r2SCAN+rVV10 and r2SCAN predicts that monoclinic Bi2S3 (C2/m, no. 12) has a position of the strongest infrared absorption band of 104 1/cm, an intensity of the strongest IR band of 1395 km/mol, a combined IR intensity of all vibrational modes of 4393 km/mol and a frequency of the highest polar LO mode of 290 1/cm.
r2SCAN + SOC gives p-type carriers in monoclinic ZrGe2O6 (C2/c, no. 15) a thermopower at 300 K for a doping level of 1e+18 cm⁻³ of 697 μV K⁻¹, a thermopower at 300 K for a doping level of 1e+19 cm⁻³ of 498 μV K⁻¹, a thermopower at 300 K for a doping level of 1e+20 cm⁻³ of 301 μV K⁻¹ and a thermopower at 300 K for a doping level of 1e+21 cm⁻³ of 118 μV K⁻¹.
r²SCAN predicts that tetragonal TiAl2 (I41/amd, no. 141) has an electron-phonon resistivity at 300 K of 17 uOhm cm.
r²SCAN predicts that triclinic BiZrO4 (P-1, no. 2) has an rms vibrational amplitude of O in the a direction at 298 K of 0.085 Å, a square root of the b-axis mean-square displacement of O at 298 K of 0.091 Å and a root-mean-square displacement of oxygen along the c axis at 298 K of 0.090 Å.
HSE06 predicts that marinite Li2Co(SO4)2 has a clamped-ion dielectric permittivity ε(∞) of 2.49, a real part of the refractive index of 1.58, a Δn of 0.013, a normal-incidence reflectivity from ε∞ of 0.050 and an electronic polarizability volume of 11.9 Å³ per formula unit.
r²SCAN predicts that monoclinic AgV2O6 (C2/c, no. 15) (remark: has imaginary modes; without LO-TO splitting) has a highest optical phonon frequency at Γ of 950 1/cm.
r2SCAN + SOC gives electron carriers in rhombohedral Ag2HfTeO6 (R3, no. 146) a thermopower at 900 K for a doping level of 1e+18 cm⁻³ of -501 μV K⁻¹, a thermopower at 900 K for a doping level of 1e+19 cm⁻³ of -315 μV K⁻¹ and a thermopower at 900 K for a doping level of 1e+20 cm⁻³ of -139 μV K⁻¹.
r²SCAN predicts that LiTbO2 (Pnma) (at 300 K) has a median free path of the heat carriers of 44 nm, a median vg (heat carriers) of 2.9 km s⁻¹ and a median lifetime of heat-carrying phonons of 14 ps.
r2SCAN+rVV10 and r2SCAN predicts that monoclinic InPSe2S2 (C2, no. 5) has a position of the strongest infrared absorption band of 541 1/cm, an intensity of the strongest IR band of 423 km/mol, a combined IR intensity of all vibrational modes of 1754 km/mol and a frequency of the highest polar LO mode of 563 1/cm.
r²SCAN gives tetragonal YRu4Sn6 (I-42m, no. 121) a mean on-site interatomic force constant (IFC) for Y of 51 N/m, a mean on-site interatomic force constant (IFC) for Ru of 212 N/m and a mean on-site interatomic force constant (IFC) for Sn of 147 N/m.
r2SCAN+U predicts that monoclinic CaCrO(PO4) (C2/c, no. 15) (600 K) has a phonon frequency below which 50% of the heat is carried of 138 1/cm and a phonon frequency below which 90% of the heat is carried of 714 1/cm.
r²SCAN gives T-phase Mg3Mn2Al18 a vibrational free energy at 50 K of 43 meV atom⁻¹, a vibrational free energy at 100 K of 42 meV atom⁻¹, a vibrational free energy at 200 K of 30 meV atom⁻¹, a vibrational free energy at 298 K of 9 meV atom⁻¹, a vibrational free energy at 600 K of -98 meV atom⁻¹ and a vibrational free energy at 1000 K of -298 meV atom⁻¹.